First-principles data

With HSE, we obtain for C8H8O2 (P-1) a computed smallest valence-to-conduction band separation at the same k-point of 4.18 eV and a computed Eg (with SOC) of 4.06 eV.
With r2SCAN+rVV10, we obtain for triclinic C₂₄H₃₀N₆O₆S₄ (P1̄, triclinic) a me* (2° from [100]) of 2.4 mₑ and a conduction-band effective mass at 7° to the b direction of 25 mₑ.
With r²SCAN, we obtain for monoclinic Gd₂NF₃ (C2/m, monoclinic) a Curie–Weiss θ of -11 K.
With r2SCAN+rVV10, we obtain for triclinic C₂₀H₂₀Cl₄I₂N₄ (P1̄, triclinic) a bulk modulus of 13 GPa.
Calculations on Sn5F12 (P21/c) with r²SCAN yield a computed smallest valence-to-conduction band separation at the same k-point of 3.96 eV and a computed Eg (with SOC) of 3.89 eV.
Calculations on SrAl4Se7 (Pmn21) with r2SCAN+rVV10 yield a stiffness coefficient c11 of 48.1 GPa, a stiffness coefficient c12 of 16.5 GPa, a stiffness coefficient c13 of 8.6 GPa, a stiffness coefficient c22 of 59.2 GPa, a stiffness coefficient c23 of 4.6 GPa and a stiffness coefficient c33 of 45.7 GPa.
With r2SCAN+rVV10, we obtain for tetragonal YBiOSe₂ (P4/nmm, tetragonal) an energy above the convex hull of 56 meV per atom, a cohesive energy (E_coh) of 4.93 eV/atom, a volumetric mass density of 6.71 g/cm³ and a heat of formation with spin-orbit effects included of -1.851 eV/atom.
Calculations on Ti5Al2C2N (R-3m) with r²SCAN yield a bulk modulus of 166 GPa.
With r²SCAN, we obtain for orthorhombic MnB₄ (Immm, orthorhombic) an optical reflectivity R at 450 nm of 44 %, an optical reflectivity R at 550 nm of 41 %, an optical reflectivity R at 633 nm of 39 % and an optical reflectivity R at 650 nm of 38 %.
With r2SCAN+rVV10, we obtain for C12H20Ca2CuN6O22 (P-1) a V/N of 9.3 Å^3/atom.
Calculations on monoclinic AgBIF₄ (C2/m, monoclinic) with r2SCAN+rVV10 shifted to the HSE06 gap yield a RI (long-wavelength limit) of 2.57, an optical dielectric constant of 6.63, a RI at 589 nm of 2.27, an optical birefringence (λ → ∞) of 2.107, a Δn at 589 nm of 1.573 and a photon energy at which the direct absorption coefficient reaches 1 μm⁻¹ of 1.35 eV.
With HSE, we obtain for rhombohedral BiMgRh₂O₆ (R3, rhombohedral) a size of the largest magnetic moment inside any oxygen atomic sphere of 0.15 μ_B and a size of the largest magnetic moment inside any rhodium atomic sphere of 0.12 μ_B.
Calculations on monoclinic NaAg₂SnCl₈ (P2/m, monoclinic) with r2SCAN+rVV10 yield an effective mass of electrons along the crystallographic b axis of 2.0 mₑ and an electron effective mass along an axis tilted 20 degrees from [101] of 10 mₑ.
With r2SCAN+rVV10, we obtain for tetragonal Cs₅Bi₂At (I4/mcm, tetragonal) a Bader volume averaged over Cs sites of 44.3 Å³, a Bader volume averaged over Bi sites of 64.9 Å³ and a Bader volume averaged over At sites of 65.5 Å³.
Calculations on tetragonal ZnIn₂Ga₈ (P4/mmm, tetragonal) with r²SCAN yield a small-sphere absorption in water over the 400–700 nm range of 4.5 μm²/μm³ and a small-sphere absorption in water over the 700–1350 nm range of 1.1 μm²/μm³.
With r²SCAN, we obtain for rhombohedral Ti₅In₂C₃ (R3̄m, rhombohedral) a free-carrier plasma energy without interband screening of 3.38 eV, a lowest bare plasma energy over all polarisations of 1.47 eV, a lowest bulk plasmon energy of 15.72 eV, a solar absorptance of an opaque sample of 48 %, a luminous transmittance of a 10 nm thick film of 24 % and a spectral extent of optical hyperbolicity of 0.00 eV.